First-principles data

formula	theory	remark	segregation energy relative to the most stable site in bulk Ru (negative = favourable) [eV]
diffusion of Ti along the (101̄2)[12̄10] symmetric tilt GB in hcp Ru	DFT-r2SCAN	this method missed its lab check	-0.38